The (0001) surface of C1 O2 [P3121, No. 152] (film 6.1 angstroms in thickness) was studied in PBE0@PBE, where its ionization energy equals 11.01 eV. Within r2SCAN+D3(BJ), an isolated sheet of Mo3 S3 Se7 W2 [Cm, No. 8] (1-layer slab) (remark: doubtful) is found to have an ionization energy of 5.67 eV. A neutral Se vacancy (next to 2 Bi and 1 Sb) in a sheet of Bi1 Sb1 Se2 Te1 (20-atom simulation cell) was studied in PBEsol, where its ionization energy equals 5.05 eV. Within r2SCAN, an isolated sheet of Ga2 Se1 Te1 (remark: doubtful) is found to have an ionization energy of 5.77 eV. The (11-20) surface of Al2 Ga2 In1 P5 [R3m, No. 160] (film 3.9 angstroms in thickness) was studied in vdW-DF2, where its ionization energy equals 5.77 eV. Within PBE+D3(BJ), an isolated sheet of Ga3 In3 S2 Se4 [Cm, No. 8] (1-layer slab) (remark: doubtful) is found to have an ionization energy of 5.92 eV. The (110) surface of Pb6 S3 Se1 Te2 [P2/m, No. 10] (film 3.8 angstroms in thickness) was studied in PBE, where its ionization energy equals 4.20 eV. Within PBE0@PBE, an isolated sheet of molybdite (MoO3) (1-layer slab) is found to have an ionization energy of 9.97 eV. Experiment gives MoO3 (Pnma) an ionisation energy of 9.5 eV. An isolated sheet of Mo2 S3 Se3 W1 [Cm, No. 8] (1-layer slab) was studied in optB88-vdW (remark: doubtful), where its ionization energy equals 5.36 eV. The (110) surface of orthorhombic tridymite (SiO2) [C2221] (13.2 Å film) was studied in PBE, where its ionization energy equals 6.51 eV. In the lab, SiO2 (amorphous) shows an ionisation energy of 9.4 eV. Within PBE, the (10-10) surface of wurtzite CdTe (film 7.9 angstroms in thickness) is found to have an ionization energy of 5.26 eV. Experimentally, CdTe (phase not stated) has an ionisation energy of 5.78 eV (p-type, quoted as hole affinity). A slab model of the (100) surface of Mg1 Te3 Zn2 (t_film ≈ 11 Å, surface ∥ parent {110}_cubic, outermost Te → Se) was studied in PBE+D4, where its ionization energy equals 5.42 eV.